DFT results

We ran r2SCAN on Ni4Pd5Ag in P4/mmm and found that its states at the Fermi level per eV per atom of its element (Ni 3d) is 1.58, its states at the Fermi level per eV per atom of its element (Pd 4d) is 0.68 and its states at the Fermi level per eV per atom of its element (Ag 4d) is 0.065.

When YPdCuGe2 in I-4m2 is calculated with r2SCAN, the states at the Fermi level per eV per atom of its element (Y 4d) is 0.48, the states at the Fermi level per eV per atom of its element (Pd 4d) is 0.22, the states at the Fermi level per eV per atom of its element (Cu 3d) is 0.12, the states at the Fermi level per eV per atom of its element (Ge 4s) is 0.038 and the states at the Fermi level per eV per atom of its element (Ge 4p) is 0.28.

When BaAlSn in Pnma is calculated with r2SCAN, the states at the Fermi level per eV per atom of its element (Ba 5d) is 0.26, the states at the Fermi level per eV per atom of its element (Al 3p) is 0.18, the states at the Fermi level per eV per atom of its element (Sn 5s) is 0.025 and the states at the Fermi level per eV per atom of its element (Sn 5p) is 0.17.

When Sr2Pd4AgSn3 in P-4m2 is calculated with r2SCAN, the states at the Fermi level per eV per atom of its element (Sr 4d) is 0.42, the states at the Fermi level per eV per atom of its element (Pd 4d) is 0.25, the states at the Fermi level per eV per atom of its element (Ag 4d) is 0.054, the states at the Fermi level per eV per atom of its element (Sn 5s) is 0.047 and the states at the Fermi level per eV per atom of its element (Sn 5p) is 0.66.

We ran r2SCAN on Y3Zn2Ga7 in Cmmm and found that its states at the Fermi level per eV per atom of its element (Y 4d) is 0.72, its states at the Fermi level per eV per atom of its element (Zn 3d) is 0.022, its states at the Fermi level per eV per atom of its element (Ga 4s) is 0.048 and its states at the Fermi level per eV per atom of its element (Ga 4p) is 0.24.

When K4Ac3PaSe8 in R-3m is calculated with r2SCAN+rVV10, the states at the Fermi level per eV per atom of its element (Ac 6d) is 0.42, the states at the Fermi level per eV per atom of its element (Ac 5f) is 0.019, the states at the Fermi level per eV per atom of its element (Pa 6d) is 0.43, the states at the Fermi level per eV per atom of its element (Pa 5f) is 1.88 and the states at the Fermi level per eV per atom of its element (Se 4p) is 0.029.

We ran r2SCAN on CaAu2Ga in P63/mmc and found that its states at the Fermi level per eV per atom of its element (Ca 3d) is 0.26, its states at the Fermi level per eV per atom of its element (Au 5d) is 0.065, its states at the Fermi level per eV per atom of its element (Ga 4s) is 0.060 and its states at the Fermi level per eV per atom of its element (Ga 4p) is 0.62.

When ScZn2Si2 in C2/m is calculated with r2SCAN, the states at the Fermi level per eV per atom of its element (Sc 3d) is 0.49, the states at the Fermi level per eV per atom of its element (Zn 3d) is 0.009 and the states at the Fermi level per eV per atom of its element (Si 3p) is 0.20.

When YIr3B2 in P6/mmm is calculated with r2SCAN, the states at the Fermi level per eV per atom of its element (Y 4d) is 0.20, the states at the Fermi level per eV per atom of its element (Ir 5d) is 0.36 and the states at the Fermi level per eV per atom of its element (B 2p) is 0.14.

When MgTi4AlN2 in P-6m2 is calculated with r2SCAN, the states at the Fermi level per eV per atom of its element (Ti 3d) is 0.84, the states at the Fermi level per eV per atom of its element (Al 3p) is 0.12 and the states at the Fermi level per eV per atom of its element (N 2p) is 0.041.

We ran r2SCAN on FeRuIr2 in I4/mmm and found that its states at the Fermi level per eV per atom of its element (Fe 3d) is 0.65, its states at the Fermi level per eV per atom of its element (Ru 4d) is 1.09 and its states at the Fermi level per eV per atom of its element (Ir 5d) is 0.75.

We ran r2SCAN+rVV10 on Ag4Cl6F in C2 and found that its states at the Fermi level per eV per atom of its element (Ag 4d) is 0.55, its states at the Fermi level per eV per atom of its element (Cl 3p) is 0.52 and its states at the Fermi level per eV per atom of its element (F 2p) is 0.21.

We ran r2SCAN+rVV10 on MgSb3 in Pmm2 and found that its states at the Fermi level per eV per atom of its element (Sb 5s) is 0.031 and its states at the Fermi level per eV per atom of its element (Sb 5p) is 0.35.

We ran r2SCAN on Sc5Zn2Te in I4/mcm and found that its states at the Fermi level per eV per atom of its element (Sc 3d) is 0.80, its states at the Fermi level per eV per atom of its element (Zn 3d) is 0.016, its states at the Fermi level per eV per atom of its element (Te 5s) is 0.005 and its states at the Fermi level per eV per atom of its element (Te 5p) is 0.031.

We ran r2SCAN on Sc2CoPt3Si4 in P-4m2 and found that its states at the Fermi level per eV per atom of its element (Sc 3d) is 0.83, its states at the Fermi level per eV per atom of its element (Co 3d) is 0.56, its states at the Fermi level per eV per atom of its element (Pt 5d) is 0.17 and its states at the Fermi level per eV per atom of its element (Si 3p) is 0.26.

When Sr2RhAl2 in R-3m is calculated with r2SCAN, the states at the Fermi level per eV per atom of its element (Sr 4d) is 0.42, the states at the Fermi level per eV per atom of its element (Rh 4d) is 0.28 and the states at the Fermi level per eV per atom of its element (Al 3p) is 0.29.

We ran r2SCAN on Zr2SnGeTe2 in P-4m2 and found that its states at the Fermi level per eV per atom of its element (Zr 4d) is 0.33, its states at the Fermi level per eV per atom of its element (Sn 5s) is 0.014, its states at the Fermi level per eV per atom of its element (Sn 5p) is 0.070, its states at the Fermi level per eV per atom of its element (Ge 4s) is 0.019, its states at the Fermi level per eV per atom of its element (Ge 4p) is 0.057 and its states at the Fermi level per eV per atom of its element (Te 5s) is 0.003.

We ran r2SCAN on Co2ZnAl3 in P4/mmm and found that its states at the Fermi level per eV per atom of its element (Co 3d) is 0.27, its states at the Fermi level per eV per atom of its element (Zn 3d) is 0.011 and its states at the Fermi level per eV per atom of its element (Al 3p) is 0.15.

We ran r2SCAN on Ti2MnRh2CuAl2 in P-4m2 and found that its states at the Fermi level per eV per atom of its element (Ti 3d) is 0.37, its states at the Fermi level per eV per atom of its element (Mn 3d) is 0.41, its states at the Fermi level per eV per atom of its element (Rh 4d) is 0.25, its states at the Fermi level per eV per atom of its element (Cu 3d) is 0.14 and its states at the Fermi level per eV per atom of its element (Al 3p) is 0.19.

We ran r2SCAN on Hf3Cu4Si4 in Immm and found that its states at the Fermi level per eV per atom of its element (Hf 5d) is 0.96, its states at the Fermi level per eV per atom of its element (Cu 3d) is 0.097 and its states at the Fermi level per eV per atom of its element (Si 3p) is 0.13.

We ran r2SCAN on CsCl-type YbIn and found that its states at the Fermi level per eV per atom of its element (Yb 5d) is 0.42, its states at the Fermi level per eV per atom of its element (Yb 4f) is 0.69, its states at the Fermi level per eV per atom of its element (In 5s) is 0.022 and its states at the Fermi level per eV per atom of its element (In 5p) is 0.37.

When MgZn2Rh3O8 in R-3m is calculated with r2SCAN, the states at the Fermi level per eV per atom of its element (Zn 3d) is 0.009, the states at the Fermi level per eV per atom of its element (Rh 4d) is 0.37 and the states at the Fermi level per eV per atom of its element (O 2p) is 0.075.

We ran r2SCAN on CaReN2 in P4/mmm and found that its states at the Fermi level per eV per atom of its element (Ca 3d) is 0.077, its states at the Fermi level per eV per atom of its element (Re 5d) is 0.61 and its states at the Fermi level per eV per atom of its element (N 2p) is 0.13.

We ran r2SCAN on Ta7Nb5 in Cmmm and found that its states at the Fermi level per eV per atom of its element (Ta 5d) is 1.12 and its states at the Fermi level per eV per atom of its element (Nb 4d) is 1.15.

When Y3Bi in P42/n is calculated with r2SCAN+rVV10, the states at the Fermi level per eV per atom of its element (Y 4d) is 0.85, the states at the Fermi level per eV per atom of its element (Bi 6s) is 0.009 and the states at the Fermi level per eV per atom of its element (Bi 6p) is 0.091.

We ran r2SCAN+rVV10 on SrPdBi2 in P4/nmm and found that its states at the Fermi level per eV per atom of its element (Sr 4d) is 0.40, its states at the Fermi level per eV per atom of its element (Pd 4d) is 0.38, its states at the Fermi level per eV per atom of its element (Bi 6s) is 0.024 and its states at the Fermi level per eV per atom of its element (Bi 6p) is 0.58.

We ran r2SCAN on Ba4Al3Ge in Pmm2 and found that its states at the Fermi level per eV per atom of its element (Ba 5d) is 0.30, its states at the Fermi level per eV per atom of its element (Al 3p) is 0.31, its states at the Fermi level per eV per atom of its element (Ge 4s) is 0.004 and its states at the Fermi level per eV per atom of its element (Ge 4p) is 0.11.

We ran r2SCAN on YAu2Al2 in P4/nmm and found that its states at the Fermi level per eV per atom of its element (Y 4d) is 0.82, its states at the Fermi level per eV per atom of its element (Au 5d) is 0.089 and its states at the Fermi level per eV per atom of its element (Al 3p) is 0.36.

We ran r2SCAN on FePd14Al in P4/mmm and found that its states at the Fermi level per eV per atom of its element (Fe 3d) is 0.64, its states at the Fermi level per eV per atom of its element (Pd 4d) is 0.93 and its states at the Fermi level per eV per atom of its element (Al 3p) is 0.22.

We ran r2SCAN on CrMn2CoN in P4/mmm and found that its states at the Fermi level per eV per atom of its element (Cr 3d) is 0.55, its states at the Fermi level per eV per atom of its element (Mn 3d) is 0.42, its states at the Fermi level per eV per atom of its element (Co 3d) is 0.62 and its states at the Fermi level per eV per atom of its element (N 2p) is 0.063.

When BiCuIn4Se8 in R3m is calculated with r2SCAN+rVV10, the states at the Fermi level per eV per atom of its element (Bi 6s) is 0.035, the states at the Fermi level per eV per atom of its element (Bi 6p) is 0.005, the states at the Fermi level per eV per atom of its element (Cu 3d) is 0.064, the states at the Fermi level per eV per atom of its element (In 5s) is 0.002, the states at the Fermi level per eV per atom of its element (In 5p) is 0.002 and the states at the Fermi level per eV per atom of its element (Se 4p) is 0.032.

We ran r2SCAN+rVV10 on SrAs3 in C2/m and found that its states at the Fermi level per eV per atom of its element (Sr 4d) is 0.027, its states at the Fermi level per eV per atom of its element (As 4s) is 0.006 and its states at the Fermi level per eV per atom of its element (As 4p) is 0.061.